DFT results

## SnGe3Si6 [R3m]
HSE06 results
calculated band gap: 0.63 eV

## Te₂O₃F₂ [P1̄, #2]
r²SCAN+D3(BJ) results
mean atomic volume: 14.1 Å³ per atom

## B2 VRu [Pm3̄m, #221], -1.2% uniaxial strain along [111]
HSE06 results
near-Fermi-level density of states (DOS, window half-width ≈ 0.2 eV): 1.165 states/eV per atom
average electron speed at the Fermi level: 4.061 10⁵ m/s
strain energy per atom: 0.448 meV atom⁻¹
axial stress under uniaxial loading (tensile positive): -2.067 GPa

## K3NbO8 [I-42m]
r²SCAN results
lowest zone-center optical phonon frequency (negative if imaginary): 43.90 cm-1
mean electronic dielectric constant ε∞: 2.664
n∞ (orientational average): 1.632
extraordinary minus ordinary refractive index: 0.005

## AgPbOBr [P4/nmm, #129]
rVV10 results
mean atomic volume: 26.8 Å³ per atom

## Mg3LaSc2 [P4/mmm]
HSE06 results
bulk modulus K: 43 GPa

## C12H36Cl12O6S6Tc3 [P-1]
vdW-DF-cx results
remark: doubtful
harmonic mean of the directional hole effective masses: 7.135 mₑ

## Na2MgZrSeS3 [C2/m], C2/m order with 44% unlike pairs
r²SCAN results
formation enthalpy: -1.65 eV atom⁻¹

## ScCr₂AlO₆ [R3, #146], +0.8% uniaxial strain along [0001]
LDA+U results
mean atomic volume: 9.6 Å³ per atom

## elpasolite Cs₂NaInBr₆
PBEsol results
calculated Eg^dir: 1.867 eV

## C₅H₅N₃S [P1̄, #2]
HSE06+D3 results
volumetric mass density: 1.519 g/cc
average nearest-neighbour interatomic distance: 1.180 Å
a: 5.904 Å
c lattice constant: 7.487 Å
mean first-shell distance ⟨R⟩ for the S site: 1.663 Å

## WMoS2Se2 [P-6m2]
GFN1-xTB (tight binding) results
remark: doubtful: it relaxed to a cell whose proportions differ from the given one's by over 8%
bulk modulus K: 55 GPa

## InCdSb [R3m]
SOGGA results
mean atomic volume: 26.6 Å³ per atom

## Cs₂AuP [Cmcm, #63]
r²SCAN results
formation enthalpy: -0.58 eV atom⁻¹

## Ti₅Ta [P6̄2m, #189]
r²SCAN results
mean atomic volume: 17.5 Å³ per atom

## Ti2MoRh [P4/mmm], P4/mmm order with 33% unlike pairs
PBEsol results
near-Fermi-level density of states (DOS, window half-width ≈ 0.4 eV): 0.778 states/eV per atom
configurational energy (Fm3̄m ordering taken as zero): 7.803 meV atom⁻¹

## Pb2Sn2ZnS5 [R3m]
BEEF-vdW results
remark: doubtful: it includes the strain energy of another functional's geometry
formation enthalpy: -0.49 eV atom⁻¹

## Ta₆CrMo₅ [Immm, #71]
MACE-MPA-0 (machine-learned potential) results
VRH shear modulus G: 85.03 GPa
VRH Young's modulus: 231.3 GPa
νH: 0.360
polycrystalline longitudinal sound velocity: 5.370 km s⁻¹
speed of sound (shear waves, polycrystal): 2.512 km s⁻¹
Debye temperature ΘD from the average sound velocity: 330.0 K

## Ca2Au4GaGe3 [P-4m2], at 2 GPa
r²SCAN results
remark: doubtful: the average over energy may be far from the value at the Fermi level itself, and can even change the other way
near-Fermi-level density of states (DOS, window half-width ≈ 0.2 eV): 0.382 states/eV per atom

## CAl₄Cl₆O [R3m, #160], at 1 GPa
HSE06+D3 results
mean atomic volume: 25.2 Å³ per atom

## Cs2LiAlH6 [Fm-3m]
SevenNet-l3i5 (machine-learned potential) results
formation enthalpy: -0.18 eV atom⁻¹

## CdZnSnO₄ [Pmma, #51], -1% uniaxial strain along [001]
r²SCAN results
maximum first-shell Sn–neighbour separation r_max: 2.145 Å
⟨ε⊥⟩: 0.352 %

## CoPdZrSi2 [F222]
PBEsol results
near-Fermi-level density of states (DOS, window half-width ≈ 0.4 eV): 0.619 states/eV per atom

## AgCdHgBSe₄ [I4̄, #82]
PET-OMAD-S (machine-learned potential) results
mean atomic volume: 23.3 Å³ per atom

## La₂Pd₂Sn [P4/mbm, #127]
PBEsol results
volumetric mass density: 8.498 g/cc
average nearest-neighbour interatomic distance: 2.898 Å
a: 7.792 Å
c lattice constant: 3.923 Å
⟨d⟩ from the La site to its 6 NNs: 3.041 Å

## C8H10P2 [P21/c]
rVV10 results
mean atomic volume: 10.8 Å³ per atom

## C₁₂H₄Sb₂Se₂ [P1̄, #2]
r²SCAN+D3(BJ) results
volumetric mass density: 3.315 g/cc
average nearest-neighbour interatomic distance: 1.390 Å
a: 3.442 Å
cell length b: 9.511 Å
c lattice constant: 17.55 Å
mean first-shell distance ⟨R⟩ for the Sb site: 2.085 Å

## B₄SbAsP₂ [Pm, #6]
HSE06 results
calculated Eg^dir: 1.275 eV
harmonic mean of the directional hole effective masses: 0.323 mₑ

## Co₄P₄Se₃S [R3, #146], +3% biaxial strain in the (11-20) plane
PET-OMAD-S (machine-learned potential) results
strain energy per atom: 23.71 meV atom⁻¹
half-trace of the in-plane stress tensor (compression negative): 8.843 GPa

## UAl2 [Fd-3m], +2.4% uniaxial strain along [001]
PBEsol results
net magnetic moment μ: 0.80 μ_B/atom

## TaMoSi2 [R-3m]
PBEsol results
calculated band gap: 0.00 eV

## U₂Nb [P6/mmm, #191]
HSE06 results
mean atomic volume: 18.7 Å³ per atom